{"formula": "fcc Au", "case": "-0.75% biaxial strain in the (111) plane", "xc": "r²SCAN", "remark": "doubtful", "energy difference ΔE with respect to the unstrained lattice [meV per atom]": -0.188}
{"formula": "Hf₂Zr₂CN₃", "sg": "P3m1", "xc": "r²SCAN", "volume [A^3/atom]": 12.0}